[PBEsol on HSE06 geometries] diamond cubic Si, N(i) defect, charge 0, spin 1/2, about Cs symmetry, nucleus: Si with 4 Si at 2.29 to 2.36 Å, 2.29 Å from the atom with the most spin, mean of 2 alike: net spin on the atom (in its Voronoi cell) = 0.027 electrons
[DD-PBE0 on HSE06 geometries] monoclinic HfO2 (space group P2_1/c), W(Hf) defect, charge -2, spin 1, about C1 symmetry, nucleus: Hf with 7 O at 2.01 to 2.27 Å, 3.19 Å from the atom with the most spin (remark: this charge is never the stable one): net spin on the atom (in its Voronoi cell) = 0.001 electrons
[DD-PBE0 on HSE06 geometries] beta-Si3N4 (space group P6_3/m), V(N)-H(i) pair, charge +1, spin 1/2, on the N site with 3 Si at a mean 1.73 Å, about Cs symmetry, nucleus: Si with 1 H at 1.54 Å and 3 N at 1.70 to 1.71 Å, 3.38 Å from the atom with the most spin (remark: this charge is never the stable one): net spin on the atom (in its Voronoi cell) = 0.083 electrons
[PBEsol on HSE06 geometries] 4H-SiC, Cl(C)-V(Si) pair, 4H polytype, charge +1, spin 1, on the hexagonal site of Si and the quasi-cubic site of C, about Cs symmetry, nucleus: Si with 4 C at 1.83 to 1.91 Å, 3.18 Å from the atom with the most spin, mean of 2 alike: net spin on the atom (in its Voronoi cell) = 0.009 electrons
[PBEsol on HSE06 geometries] alpha-quartz SiO2 (space group P3_221), As(Si)-F(O) pair, charge -1, spin 1/2, about C1 symmetry, nucleus: Si with 4 O at 1.60 to 1.63 Å, 3.0 Å from the atom with the most spin (remark: this charge is never the stable one): net spin on the atom (in its Voronoi cell) = 0.003 electrons
[PBEsol on HSE06 geometries] α-quartz GeO2 (space group P3_121), F(O) defect, charge 0, spin 1/2, about C1 symmetry, nucleus: F with 1 Ge at 1.74 Å, part of the defect, 2.49 Å from the atom with the most spin (remark: this charge is never the stable one): net spin on the atom (in its Voronoi cell) = 0.097 electrons